Calculated properties

Crystal	Symmetry	Case	Functional	Remark	Result
SiH3(NMe2) adsorbed on bare α-quartz SiO2(0001), closed by siloxane bridges	-	molecularly adsorbed at 0.70 per nm²	r2SCAN+rVV10	-	shortest non-bonded adsorbate Si to surface O distance 3.20 Å; largest Δr(Si–N) upon adsorption 0.011 Å
bixbyite In2O3	Ia-3	vacancy of O next to interstitial H, charge +1, atom: O with 4 In at 2.11 to 2.28 Å, 2.7 Å from the defect	DFT-r2SCAN	the H fills the vacancy	ground-state Bader charge of O -1.27 e; Bader charge difference Δq of O (defective minus pristine crystal) 0.02 e